Simulation summary

| crystal | space group | case | method | remark | result |
|---|---|---|---|---|---|
| Cs2MgBrCl3 | Immm | - | r2SCAN | - | electron effective mass m* 0.40 mₑ |
| HfNb2C3 | P-3m1 | - | r2SCAN+SOC | - | calculated E_gap 0.0 eV |
| Mg4ScSe5 | I4/mmm | (100) slab, 5.8 Å film | PBEsol | - | γ_surf 0.9 J/m2 |
| Ga3PAsSb | Pmn21 | Be substituting for Ga (Be_Ga) (next to 1 As, 2 P and 1 Sb), 1 in 12 | HSE06 | - | calculated largest spacing between adjacent energy levels near the Fermi level 0.645 eV; calculated energy gap between occupied and unoccupied states 0.000 eV |
| Ni3Pd5Se8 | C2/m | - | r2SCAN | - | theoretical density 7.944 g cm⁻³; average nearest-neighbor distance ⟨d_NN⟩ 2.462 Å; lattice parameter a 13.70 Å; unit-cell parameter b 7.269 Å; lattice constant c 5.667 Å; ∠(a, c) of the conventional cell 97.02 ° |
| δ-GaSe | - | Pb substituting for Ga (Pb_Ga) (site 2 of 4), 1 in 24 | r2SCAN+D3(BJ) | doubtful | net spin magnetisation per cell 0.250 Bohr magnetons; maximum spin magnetic moment on a single atom 0.036 Bohr magnetons |
| Zn3Al2Sn3N8 | P-4 | Ge substituting for Al (Ge_Al) (site 2 of 2), 1 in 4 | r2SCAN | - | lattice parameter a 4.679 Å; lattice constant c 9.343 Å; mean dopant–neighbour distance over the 4 closest atoms 1.889 Å; relative variation of the volume per atom 0.895 % |
| VW2GeSi5 | Fmm2 | (010) slab, 6.8 Å film | r2SCAN+rVV10 | doubtful: it includes the strain energy of another functional's geometry | γ_surf 2.7 J/m2 |
| Ca6PdSb2 | P-62m | - | HSE06 | - | N(E) within ~0.4 eV of E_F 0.461 states/eV per atom |
| Rb2NaInI4 | P2/m | Br substituting for I (Br_I) (next to 2 In, 1 Na and 3 Rb), 1 in 16 | r2SCAN | - | calculated largest spacing between adjacent energy levels near the Fermi level 3.097 eV; calculated energy gap between occupied and unoccupied states 3.097 eV |
| Mg3Y2Cu | R-3m | - | r2SCAN+SOC | - | N(E) within ~0.4 eV of E_F 0.814 states/eV per atom |
| Al3P2Sb | P-4m2 | - | r2SCAN | - | lattice parameter a 4.041 Å; lattice constant c 17.07 Å |